tetragonal HfIn₅Pt (P4/mmm) by PET-OMat-S (machine-learned potential) => bulk modulus 76 GPa
Hg3Mg5S7Se (P3m1), +2% biaxial strain in the (0001) plane, other dimensions held by rSCAN => hole effective mass (harmonic mean over directions) 0.419 m_e
zeta-N₃Ti₄ by DFT (PBEsol) => density of states within about 0.2 eV of the Fermi energy 0.579 states/eV per atom
hexagonal Cd₁₅Pt (P6̄m2) by HSE06 hybrid DFT => atomic volume 20.9 Å3/atom